Computed values

With PBEsol ΔSCF on r²SCAN+rVV10 geometries, we obtain for a surface Co atom (bonded to 9 Co, and to Cl of the adsorbate; 0.1 Å above the adsorbate-free surface's top heavy atom; one of 8 alike) beside the adsorbed product of the step TaCl5 → TaCl4* + Cl* on adsorbate-free Co (0001) facet (coverage 1.19 per nm²) (remark: its lab check passed, but had no case like this; its calibration, in a metal, may not carry over; the product may have lower forms; about the mean of a spin-split line) a Co 2p3/2 BE (vs. E$_F$, one-point calibration to experiment) of 778.13 eV.

With r²SCAN ΔSCF on r²SCAN+rVV10 geometries, we obtain for a surface Co atom (bonded to 7 Si, and to Al of the adsorbate; 0.6 Å below the adsorbate-free surface's top heavy atom) beside intact adsorbed AlMeCl2 on bare CoSi2(111), ending in a Si-Co-Si trilayer (coverage 0.91 per nm²) (remark: its lab check passed, but had no case like this; its calibration, in a metal, may not carry over; at best metastable, as a reacted form is lower) a Co 2p3/2 BE (vs. E$_F$, one-point calibration to experiment) of 778.70 eV.